Calculations on In3GaTe4 [P-1] with rev-vdW-DF2 yield a density of states within about 0.2 eV of the Fermi energy of 0.428 states/eV per atom.
With DFT (PBEsol), we obtain for the (100) surface of Al2NiPt [#31] (6.2 Å thick layer) a density of states within about 0.2 eV of the Fermi energy of 0.457 states/eV per atom.
Calculations on MoReS4 [Pm] with r²SCAN+rVV10 yield a density of states within about 0.2 eV of the Fermi energy of 0.500 states/eV per atom.
With DFT (r2SCAN), we obtain for the (11-20) surface of NbTaN2 [#187] (4.4 Å thick layer) a density of states within about 0.2 eV of the Fermi energy of 0.851 states/eV per atom.